Calculations on GeWTe3 (space group P2/m) with the learned potential PET-MAD, at its own relaxed structure and not DFT's yield a V0 (MLIP-relaxed structure) of 33.71 Å^3/atom, an E_f (MLIP energies, MLIP-relaxed geometries) of 0.076 eV per atom and an energy relative to competing phases from a machine-learning potential at its own optimized geometries of 178 meV per atom. With the learned potential PET-MAD, at its own relaxed structure and not DFT's, we obtain for orthorhombic AlO5RhZr (space group Pca21) a V0 (MLIP-relaxed structure) of 11.00 Å^3/atom, an E_f (MLIP energies, MLIP-relaxed geometries) of -2.631 eV per atom and an energy relative to competing phases from a machine-learning potential at its own optimized geometries of 94 meV per atom. With the learned potential PET-MAD, at its own relaxed structure and not DFT's, we obtain for monoclinic Ga2O5Ti (space group Cc) a V0 (MLIP-relaxed structure) of 12.79 Å^3/atom, an E_f (MLIP energies, MLIP-relaxed geometries) of -2.450 eV per atom and an energy relative to competing phases from a machine-learning potential at its own optimized geometries of 110 meV per atom. Calculations on monoclinic BaGaN2Ti5 (space group C2/m) with the learned potential PET-MAD, at its own relaxed structure and not DFT's yield a V0 (MLIP-relaxed structure) of 17.21 Å^3/atom, an E_f (MLIP energies, MLIP-relaxed geometries) of -1.035 eV per atom and an energy relative to competing phases from a machine-learning potential at its own optimized geometries of 105 meV per atom. Calculations on rhombohedral CuGa (space group R-3m) with the learned potential PET-MAD, at its own relaxed structure and not DFT's yield a V0 (MLIP-relaxed structure) of 14.70 Å^3/atom, an E_f (MLIP energies, MLIP-relaxed geometries) of 0.003 eV per atom and an energy relative to competing phases from a machine-learning potential at its own optimized geometries of 121 meV per atom. Calculations on hexagonal Mg2P2Pt (space group P63mc) with the learned potential PET-MAD, at its own relaxed structure and not DFT's yield a V0 (MLIP-relaxed structure) of 18.15 Å^3/atom, an E_f (MLIP energies, MLIP-relaxed geometries) of -0.660 eV per atom and an energy relative to competing phases from a machine-learning potential at its own optimized geometries of 174 meV per atom. With the learned potential PET-MAD, at its own relaxed structure and not DFT's, we obtain for orthorhombic Na2Pb (space group Cmcm) a V0 (MLIP-relaxed structure) of 27.76 Å^3/atom, an E_f (MLIP energies, MLIP-relaxed geometries) of -0.249 eV per atom and an energy relative to competing phases from a machine-learning potential at its own optimized geometries of 14 meV per atom. Calculations on triclinic GeNb2O5 (space group P1) with the learned potential PET-MAD, at its own relaxed structure and not DFT's yield a V0 (MLIP-relaxed structure) of 14.67 Å^3/atom, an E_f (MLIP energies, MLIP-relaxed geometries) of -2.428 eV per atom and an energy relative to competing phases from a machine-learning potential at its own optimized geometries of 92 meV per atom.